Calculated properties

Crystal	Symmetry	Functional	Result
monoclinic TiPd$_{2}$CuAu	P2$_{1}$/m, #11	r2SCAN	reflectance (450 nm) 60 %; reflectance (550 nm) 56 %; reflectance (633 nm) 58 %; reflectance (650 nm) 58 %
monoclinic C$_{24}$H$_{8}$O$_{6}$	P2$_{1}$/c, #14	r2SCAN+rVV10	electron density of states mass 1.7 m_e; effective density of conduction states at 300 K 5.6e+19 per cm³; distance to the next conduction band 0.00 eV; hole mass 5.2 m_e; hole density of states mass 4.5 m_e; effective density of valence states at 300 K 2.4e+20 per cm³